Calculated properties

1. Ag2 Ba1 O2 [I41/amd, tetragonal]: r2SCAN net spin moment 0.00 μ_B/atom
2. Ba1 K2 Ni1 O3 [P4/mmm, tetragonal]: r2SCAN+U modulus of rigidity 23 GPa, elastic modulus 60 GPa
3. HgNiAsO4 [P-1]: r2SCAN+U theoretical minimum direct band gap 3.08 eV
4. La1 Sb4 Y3 [Pm-3m, cubic]: r2SCAN, with independent particles film extinction coefficient at 365 nm 1.97, optical constant n of the film at a wavelength of 365 nm 2.90